Calculated properties

formula, symmetry, method, result
Mg6AgSn, P4/mmm, r2SCAN, CIELAB lightness L* 90; a* -1; yellowness (b*) 0.00; CIELAB chroma 1
Fe4Co8GaGe3, R-3m, r2SCAN + SOC, MAE/V -0.020 MJ/m³; MCA energy -0.0019 meV per magnetic atom; spin magnetization μ₀M 1.45 T
CaCuAl3, Pnma, r2SCAN, CIELAB lightness L* 83; a* -1; yellowness (b*) -2; CIELAB chroma 3
C9H12INO3, P2_1, r2SCAN+rVV10, bulk elastic modulus 16 GPa